Simulation summary

Calculations on the (10-10) surface of Sc2Ir3Zn (P-3m1) (11.5 Å film) with DFT (r2SCAN) yield a surface energy of 2.22 J/m2.